First-principles data

crystal	symmetry	system	theory	volume per atom [Å³/atom]
monoclinic ordered SnS1.75Se0.25	Cm, monoclinic	ε_[001] = -1%, uniaxial	PET-OMat-S+D3(BJ) (machine-learned potential)	23.1